Formula & Case & Functional & Remark & Result \\
\hline
the gas-phase dissociative electron attachment e⁻ + V(O)Et3 → V(O)Et2⁻ (rearranged) + C2H5 & - & r2SCAN-D4//ωB97X-D3(BJ) & not checked against measurements & thermochemical threshold energy at 0 K 1.19 eV \\
β-Ga$_{2}$O$_{3}$:Ta (C2/m) with [Ta] = 1.6×10²¹ cm⁻³ (4.17% of the Ga sites) & periodic supercell, dopant charge state q = 0, site next to 6 O, undoped r2SCAN cell parameters, site point group m, SOC not included & HSE06 on r2SCAN geometries & not checked against measurements & Fermi level above the conduction band edge (undoped host with as many electrons in jellium) 1.434 eV \\
subsurface interstitial N in stepped Ru(10$\bar{1}$5) & most favorable subsurface site in the 2.15–4.3 Å depth range for the most weakly adsorbed atom at a coverage of 9.9 N atoms per nm² (10 per supercell), the rest left on the surface & BEEF-vdW on rescaled rev-vdW-DF2 geometries & the same calculation in rev-vdW-DF2 missed its lab check on pure metals; reference state: metastable, as a structure with two adatoms bonded lies lower & energy relative to N on the surface 1.05 eV \\
[Hf(C$_{4}$H$_{4}$O$_{4}$)(OH)$_{2}$(H$_{2}$O)$_{2}$](aq) & octahedral, singlet, ligand bound by 2 carboxyl O; ligand, in any protonation state: succinate & B3LYP-D4/C-PCM with no outer waters & - & highest harmonic wavenumber 3870 cm-1 \\
Rh atom inserted into amorphous MgSiO$_{3}$ & charge state 0, averaged over the lowest-energy site in each cell & DD-PBE0 on r2SCAN geometries & not checked against measurements; a learned potential made the glass; the glass settled further in some cells & solution energy (against a free Rh atom) -1.36 eV \\
bare (111)-oriented gold surface & ordered monolayer of the alcohol C4H10O (R-OH → RO* + ½ H2, R = butyl), 5.49 molecules/nm², 2 per cell & rev-vdW-DF2 & without the herringbone reconstruction & number of gauche bonds in the tails 0 per cell; mean number of bonds to the surface 2 per molecule; mean bond length from the molecule's O to the surface's Au 2.26 Å \\
gaseous PdF4 & name: palladium tetrafluoride & binary-encounter-Bethe (BEB) theory on G0W0 levels//ωB97X-D3(BJ) & not checked against measurements & total electron-impact ionization cross section at 15 eV 0.0895 Å²; total electron-impact ionization cross section at 20 eV 1.48 Å²; total electron-impact ionization cross section at 30 eV 4.40 Å²; total electron-impact ionization cross section at 50 eV 7.51 Å²; total electron-impact ionization cross section at 70 eV 8.83 Å²; total electron-impact ionization cross section at 100 eV 9.48 Å² \\
a-Si$_{3}$N$_{4}$ (NH$_{2}$ areal density = 4.3 nm⁻², NH areal density = 4.3 nm⁻²) & etch step (*N)2(*NH)Si(OH) + H2O(g) → (*N)2Si(OH)2···*NH2 (H2O adding across the Si-N back bond (to *NH), with a neighbouring group of the surface as the proton's relay), initial d(Si–O) = 1.64 Å and d(Si–N) = 1.71, 1.79, 1.86 Å at the reacting Si, cell area 1.16 nm² & r2SCAN+rVV10 & this method missed its lab check on barriers; its edge-sharing tetrahedra may be unusually reactive; one patch of a glass that a learned potential made; one site of one small amorphous model; other bonds change too; the surface is metastable, as it has a lower form & activation barrier (from the adsorbed state) 2.63 eV; transition-state energy (relative to the separated reactants) 1.87 eV; reverse barrier 4.40 eV \\